## MgAl2O4 spinel, Mo-for-Al substitution, each chemical potential set to the energy per atom of the pure element
rev-vdW-DF2 with HSE06 band edges results
remark: not checked against measurements
formation energy with Fermi level in mid gap: 5.29 eV
most stable charge with Fermi level in mid gap: 1 e